formula; case; method; isotropic ¹⁷O hyperfine constant A_iso [MHz]; axial component of the ¹⁷O hyperfine tensor, (A∥ − A_iso)/2 [MHz]; spin density integrated over the atom's Voronoi cell [electrons]
baddeleyite-type hafnium oxide; vacancy-niobium pair (V(O)–Nb(Hf)), charge 0, spin 1/2, on the O site with 4 Hf at a mean 2.20 Å, about C1 symmetry, nucleus: O with 1 Nb at 2.04 Å and 2 Hf at 2.05 to 2.11 Å, 2.04 Å from the atom with the most spin; DD-PBE0 on HSE06 geometries; 1.63; -5.28; 0.048